Calculated properties

With r2SCAN, we obtain for BiNbO4 (Cc, no. 9) a ρ of 7.18 g cm⁻³, a decomposition energy ΔE_d (compound minus competing phases) of 14 meV per atom and a cohesive energy of the solid of 5.64 eV atom⁻¹. Measurements on BiNbO4 (phase not stated) find a density of 7.297 g/cm³ (from XRD lattice parameters).